GGA-PBEsol gives NiRu3Si8 (Pm-3m) an enthalpy of formation of -0.36 eV atom⁻¹.
GGA-PBEsol gives the (112̄0) facet of ordered ZnSe₀.₅Te₀.₅ (P3m1) (8.3 Å thick) a surface formation energy of 0.27 J/m2.
DFT-LDA predicts that the (100) facet of In₄K (I4/mmm) (4.9 Å thick) has an E_vac − EF of 3.66 eV.
SCAN predicts that Ti3Co3SiGe2 (P-6) (remark: doubtful: it includes the strain energy of another functional's geometry) has a ΔE_mix vs. P31m TiCoGe and P31m TiCoSi of -0.524 meV per atom.
GGA-PBEsol gives the (0001) surface of hcp Ag (P63/mmc) (9.5 Å film) an E_vac − EF of 4.63 eV. As measured, Ag (Fm-3m) has a work function of 4.5 eV (approximate value).
HSE06 hybrid DFT gives a (101̄0)-oriented film of NTa (approx. thickness 8 Å, W instead of the outermost Ta) (remark: doubtful: this k-mesh is coarse for a metal) an E_vac − EF of 4.59 eV.
GGA-PBE predicts that GeMoSi₃W (P2₁/m) has an a of 4.605 angstrom, a lattice constant b of 4.602 angstrom and a c-axis lattice parameter of 7.975 angstrom.
PBEsol+U predicts that quadruple perovskite Cu₃O₁₂Sn₄Sr has a largest single-site spin moment (m_max) of 0.722 μB.
PET-OMAD-S (machine-learned potential) predicts that C₆NbTa₅ (C2/m) has an incompressibility of 302 GPa.
r2SCAN meta-GGA gives a V_{N}⁰ center (next to 3 Ti and 3 Zr) in HfN₃TiZr (P3m1) (24-atom supercell, referenced to the pure elements) a formation energy of 3.38 eV.
GGA-PBE predicts that the (11-20) surface of CuPt-ordered Ga2AsSb (R3m) (10.6 Å film) has an IP of 4.67 eV.
DFT-LDA predicts that a neutral Sb-on-Bi antisite in BiSbS3 (C2) (30-atom cell, from the pure elements) (remark: doubtful: it includes the strain energy of another functional's geometry) has a formation energy of 0.15 eV.
r2SCAN meta-GGA predicts that Te substituting for Se (site 2 of 7) in TiPt3SSe7 (Pm) (1 in 14) has a DOS near EF (about ±0.4 eV) of 0.148 states/eV per atom.
GGA-PBE gives the (001) facet of CrB-type SiSr (Cmcm) (10.1 Å thick) a calculated energy band gap of 0.00 eV.
r2SCAN meta-GGA predicts that C₄NbSi₃ (R3m) has an a of 3.139 angstrom, a c-axis lattice parameter of 31.80 angstrom, a density of 4.133 g/cm^3, a ⟨dNN⟩ of 1.919 angstrom and a separation of the closest pair of atoms of 1.892 angstrom.
GGA-PBEsol predicts that the (010) surface of HfZrO4 (Pc) (5.0 Å film) has a calculated energy band gap of 3.41 eV.
GGA-PBEsol predicts that Zr substituting for Ti in α-Ti (P63/mmc) (1 in 36) has a DOS near EF (about ±0.4 eV) of 1.277 states/eV per atom.
GGA-PBE gives YScAlN3 (P3m1) an enthalpy of formation of -1.46 eV atom⁻¹.
GGA-PBE gives the (100) facet of ordered RhGe₀.₅Si₀.₅ (Pmn2₁) (6.4 Å thick) a ⟨dNN⟩ of 2.379 angstrom, a film thickness t from the outermost nuclear positions of 4.793 angstrom and a separation of the closest pair of atoms of 2.342 angstrom.
SevenNet-l3i5+D3(BJ) (machine-learned potential) gives Sr2NF (R-3m) an incompressibility of 53 GPa.
GGA-PBEsol gives a V_{N}⁰ center (site 7 of 8) in Ge₂N₈Si₃Zr (Pm) (42-atom supercell) a calculated widest DOS gap near the Fermi level EF of 0.911 eV and a calculated E_gap (HOMO-LUMO) of 0.000 eV.
PET-OMat-S (machine-learned potential) predicts that a two-dimensional crystal of C₂Pb₃Si (P3m1) (1L) (remark: doubtful: it includes the strain energy of another functional's geometry) has an enthalpy of formation of 0.81 eV atom⁻¹.
GGA-PBEsol gives Sc3Al2N5 (C2/m) an atomic volume of 10.1 A^3/atom.
GGA-PBEsol gives a neutral B vacancy in Ni20B6Sn3 (Fm-3m) (29-atom cell) (remark: doubtful) a net spin magnetic moment per cell of 0.002 μB and a largest single-site spin moment (m_max) of 0.000 μB.
HSE06@PBE gives a two-dimensional crystal of GaIn₅Te₆ a calculated energy band gap of 1.98 eV.
GGA-PBEsol gives an Al_{Si} center (site 3 of 4) in IrPdPt₂Si₄ (Pm) (1/16 substitution) a DOS near EF (about ±0.4 eV) of 0.214 states/eV per atom.
PET-OMat-S (machine-learned potential) predicts that the (10-11) surface of W6Cr7 (R-3m) (4.1 Å film) has a surface formation energy of 3.33 J/m2.
GGA-PBE gives a V_{Hf}⁰ center (3-fold site) in Hf₂N₃Zr₂ (R3m) (biaxially strained by -0.8% in the (0001) plane (ordered-cell indices), supercell of 28 atoms) (remark: doubtful) a DOS near EF (about ±0.4 eV) of 0.430 states/eV per atom.
GGA-PBE predicts that a B_{C} center in C₂PdRb₂ (P3̄m1) (-0.75% biaxial strain in the (0001) plane, 1/12 doping) has an a of 5.415 angstrom, a c-axis lattice parameter of 5.325 angstrom, a mean dopant–nearest-neighbour distance of 1.413 angstrom and a per-atom volume change ΔV/V0 of 0.447 %.
GGA-PBE gives the (010) facet of BaO₃Se (P2₁/m) (8.5 Å thick) an IP of 5.96 eV.
PET-OMat-S+D3(BJ) (machine-learned potential) predicts that a Sn_{Sb} center (site 2 of 3) in a sheet of BiS₃Sb₃Te₃ (1/6 substitution) has a ΔE_sub of -0.23 eV.
GGA-PBE predicts that the (10-10) surface of α-NiS (P63/mmc) (6.0 Å film) has a surface formation energy of 0.34 J/m2.